Calculated properties

We ran GGA-PBEsol on Sr2Zn3 (space group Cmce) and found that its softest optical mode frequency at q = 0 (negative if unstable) is 27.50 1/cm. We ran SG4 on Sn3Ti2SSe9 (space group Cm) (remark: doubtful: it includes the strain energy of another functional's geometry) and found that its E_form is -0.6 eV atom⁻¹. We ran DD-r²SCANH on orthorhombic beryllium silicon nitride (space group Pna21) and found that its calculated largest E_g near the Fermi energy is 7.534 eV and its calculated electronic gap between occupied and empty levels is 7.534 eV. We ran HSE on a (11-20)-oriented ordered Mg0.2Cd0.8S surface (space group R3m) (6.2 Å thick) and found that its calculated lowest direct band-gap energy E_dir is 2.966 eV. When a neutral missing Au atom (v_{Au}) (4-fold site) in Ga4Au3Ba2Ge (space group P-4m2) (30-atom cell, chemical potentials of the pure elements) is calculated with PET-OMAD-S (machine-learned potential), the defect formation energy is 0.9 eV. When AlRu4TaTi2 (space group P4/mmm) is calculated with GGA-PBEsol, the DOS within ~0.4 eV of E_F is 0.214 states/eV per atom. We ran WC on a (110)-oriented ScNaCs2H6 surface (space group Fm-3m) (12.5 Å thick) and found that its calculated lowest direct band-gap energy E_dir is 2.428 eV. We ran r²SCAN+rVV10 on 1T-hafnium diselenide and found that its a is 3.757 angstrom and its lattice parameter c is 6.201 angstrom. When it is measured, a = 3.75 Å (hexagonal). When Co substituting for Ir in Hf2MnIr (space group Fm-3m) (1 in 8) is calculated with GGA-PBEsol, the DOS within ~0.4 eV of E_F is 0.402 states/eV per atom, the spin polarisation in the vicinity of the Fermi level is 6.69 %, the total magnetization of the cell is 0.487 μ_B and the maximum local spin moment is 0.482 μ_B. We ran r²SCAN on a (110)-oriented In2Ag3Au8 surface (space group Cmmm) (14.0 Å thick) (remark: doubtful) and found that its DOS within ~0.2 eV of E_F is 0.294 states/eV per atom. We ran r²SCAN on the (100) surface of HgZn2S3 (space group Imm2) (5.8 Å film) and found that its EA is 4.0 eV. We ran SevenNet-l3i5 (machine-learned potential) on Pd5Rh (space group P4/mmm) and found that its mean atomic volume is 15 Å³/atom. When a neutral missing Cd atom (v_{Cd}) (site 4 of 4) in Cd4Mg3S6Se (space group Cm) (supercell of 28 atoms) is calculated with vdW-DF2 (remark: doubtful: the moment doesn't fit the electron count, so bands are partly filled on this k-mesh), the total magnetization of the cell is 1.471 μ_B and the maximum local spin moment is 0.277 μ_B. When Nb4CuGaC2 (space group P-6m2) is calculated with r²SCAN-L, the DOS within ~0.2 eV of E_F is 0.416 states/eV per atom. When BiZnFr (space group P-6m2) is calculated with GGA-PBEsol, the E_form is -0.2 eV atom⁻¹. When a neutral missing Mg atom (v_{Mg}) in ordered Mg0.25Zn0.75Se (space group P-43m) (supercell of 32 atoms) is calculated with LDA (remark: doubtful: the moment doesn't fit the electron count, so bands are partly filled on this k-mesh), the total magnetization of the cell is 0.809 μ_B and the maximum local spin moment is 0.128 μ_B. When a neutral missing Sn atom (v_{Sn}) in Sn2Ag2La (space group I4/mmm) (supercell of 25 atoms) is calculated with r²SCAN, the DOS within ~0.4 eV of E_F is 0.362 states/eV per atom. When a neutral missing Zr atom (Va_{Zr}) in MoV4Zr (space group F-43m) (supercell of 24 atoms) is calculated with r²SCAN (remark: doubtful: the result may have an error that comes from the set-up or the analysis), the avg. 1NN radial relaxation around the defect (+ outward, − inward) is -0.016 angstrom. We ran HSE on a Sb dopant on a Si site (Sb_{Si}) (site 3 of 3) in ordered Ge1.5Si1.5C2 (space group C2) (1/15 substitution) and found that its DOS within ~0.4 eV of E_F is 0.078 states/eV per atom. We ran HSE on Au4Nb (space group I4/mmm) (remark: doubtful: it includes the strain energy of another functional's geometry) and found that its E_form is -0.1 eV atom⁻¹. When the (11-20) surface of HgSbAs (space group P3m1) (4.0 Å film) is calculated with GGA-PBEsol, the EA is 4.1 eV. We ran GGA-PBEsol on a Ge dopant on a Si site (Ge_{Si}) in Cu3SrSi2 (space group P63/mmc) (1/12 substitution) and found that its substitutional energy is 0.0 eV. When a (110)-oriented MoSc3N4 surface (space group P2/c) (7.9 Å thick) is calculated with GGA-PBEsol, the EA is 2.4 eV. When AlCuCr (space group P4/nmm) is calculated with GGA-PBEsol (remark: without LO-TO splitting), the ω_max(Γ) is 382 1/cm.